Computed values

Compound; Symmetry; Theory; Unscreened plasma frequency [eV]; √⟨v_F²⟩ [×10⁵ m/s]; ρλ [×10⁻¹⁶ Ω m²]; Smallest intraband plasma frequency [eV]; Maximum plasma frequency [eV]; Figure of merit ρλ along the optimal transport axis [×10⁻¹⁶ Ω m²]
Co2Sn3; R-3c; DFT-r2SCAN; 3.76; 5.11; 20.9; 2.90; 4.13; 17.7